HgAlGaTe₂Se₂ [P1]
functional: HSE06
mixing enthalpy with respect to P1 HgGa₂Te₂Se₂ and P1 HgAl₂Te₂Se₂: 2.132 meV atom⁻¹